First-principles data

r²SCAN+U gives Ba2H6MnO6 (P21/c) a mean force-constant self-term for Ba of 107 N/m, a mean force-constant self-term for Mn of 140 N/m, a mean force-constant self-term for O of 322 N/m and a mean force-constant self-term for H of 272 N/m. r²SCAN predicts that 4H-ZnS (P63mc) has an average linear thermal expansion coefficient at room temperature of 7.2 ×10⁻⁶ K⁻¹, a mean α_L (300–1000 K) of 8.1 ×10⁻⁶ K⁻¹, a full-QHA average linear expansion coefficient α at room temperature of 7.5 ×10⁻⁶ K⁻¹, an average Gruneisen parameter at room temperature of 0.88, a thermal pressure coefficient γ_V at room temperature of 1.7 MPa/K and a ZPE-induced relative change in equilibrium volume of 0.53 % of volume. Experimentally, ZnS (cubic, F-43m) has a linear thermal expansion coefficient of 6.3 10⁻⁶/K (polycrystal, CVD, hot isostatically pressed, multispectral grade). Experimentally, ZnS (phase not stated) has a Grüneisen parameter of 0.76 (298 K). r²SCAN predicts that B3CaHO6 (Pna21) has a powder SHG coefficient of 0.62 pm/V, a d_max for E(2ω) ∥ E(ω) of 0.88 pm/V and a Miller coefficient of 0.130 pm/V. r²SCAN+rVV10 and r²SCAN predicts that Ag2In2SiSe6 (Cc) has a stiffness matrix element C11 of 63.7 GPa, a stiffness matrix element C12 of 28.7 GPa, a stiffness matrix element C13 of 20.2 GPa, a stiffness matrix element C22 of 51.9 GPa, a stiffness matrix element C23 of 26.4 GPa and a stiffness matrix element C33 of 62.9 GPa.